Computed values

orthorhombic Ga$_4$CO$_4$ (Cmc2$_1$)
functional: LDA
remark: doubtful
hole effective mass (harmonic mean over directions): 0.782 m0

tetragonal Zn$_3$Mg$_2$Se$_5$ (I$\bar{4}$m2)
functional: optB86b-vdW
hole effective mass (harmonic mean over directions): 0.333 m0

tetragonal ReNa$_3$O$_4$ (I$\bar{4}$2m)
functional: r2SCAN
hole effective mass (harmonic mean over directions): 5.680 m0

monoclinic Nb$_2$InAlO$_8$ (Cm)
functional: LDA
hole effective mass (harmonic mean over directions): 2.599 m0